According to r²SCAN, K2PdC2 in P-3m1, trigonal has a density of 2.91 g/cm³, an energy above competing phases of -25 meV/atom and a cohesive energy of 4.27 eV/atom.
According to r²SCAN, RbW5ReAsTe7 in P1, triclinic has a density of 9.04 g/cm³, an energy above competing phases of 102 meV/atom, a cohesive energy of 4.62 eV/atom and a states at Fermi level of 0.37 per eV per atom.
According to r²SCAN, CsZr2N3 in P-3m1, trigonal has a density of 6.32 g/cm³, an energy above competing phases of -3 meV/atom and a cohesive energy of 5.83 eV/atom.
According to r2SCAN+rVV10, Cs3Rb12Ga(BF4)Br9Cl6 in R3m, rhombohedral has a density of 3.29 g/cm³ and a cohesive energy of 3.48 eV/atom.